Within DFT (LDA), alpha-ditantalum carbide (space group P-3m1) (-0.5% biaxial strain parallel to (0001)) (remark: without LO-TO splitting) is found to have a highest zone-center phonon of 688 cm-1.